ZnAs2O4 (Pnma) / r2SCAN+rVV10 / weighted surface energy of the Wulff shape: 0.46 J m-2 / relative area of the most exposed facet family in the Wulff construction: 43 % / flatness of the Wulff construction: 1.01 / particle elongation (Gibbs–Wulff construction): 1.75 / equilibrium morphology sphericity: 0.88 / energy of formation of a 5 nm nanocrystal: -1.335 eV/atom
ordered PbHf0.25Ti0.75O4 (P2/c) / r2SCAN+rVV10 / mass density: 8.17 g cm⁻³ / ΔE vs. competing phases: 22 meV atom⁻¹ / atomization energy per atom: 5.55 eV/atom
Zr2NbGe2 (P4/mbm), (221) surface / DFT-r2SCAN / work function Φ: 4.00 eV
phenacite-type Zn2GeO4 / r2SCAN+rVV10 / ΔHf: -1.77 eV/atom
Nb2Cu (Fmmm), interstitial hydrogen atom / DFT-r2SCAN / change in total magnetic moment of the cell on adding one H atom: 0.00 μB
Cu2ZnSiTe2Se2 (C2) / DFT-r2SCAN / V/N: 23.8 Å³/atom
orthorhombic perovskite BaTiO3 / DFT-HSE06 / calculated energy band gap: 3.88 eV [experiment: BaTiO3 (tetragonal, P4mm): band gap = 3.2 eV]
Pd2RhSbTe2 (Pnma), (001) surface / DFT-r2SCAN / specific surface energy: 0.46 J m-2
Zn2P2Se6 (01-15) (R-3) / DFT-r2SCAN / specific surface energy: 0.12 J m-2
Ni3Ir2P3 (I4/mmm) / DFT-r2SCAN / bulk modulus B: 191 GPa
Ba2NiPtO6 (Fm-3m) / r2SCAN+U / shear modulus G: 71 GPa / modulus of elasticity in tension: 182 GPa
Ho2Hf2O7 (Fd-3m) / DFT-r2SCAN / shear modulus G: 105 GPa / modulus of elasticity in tension: 266 GPa
LaSc8Ge2S8 (P2/m) / DFT-r2SCAN / total magnetic moment per atom: 0.00 μ_B/atom
TiNb3O4 (P-3m1) / DFT-r2SCAN / total magnetic moment per atom: 0.00 μ_B/atom
SrPb2Bi (Cmcm) / r2SCAN+rVV10 / calculated energy band gap: 0.00 eV
NiO2 (Fd-3m) / r2SCAN+U / total magnetic moment per atom: 0.00 μ_B/atom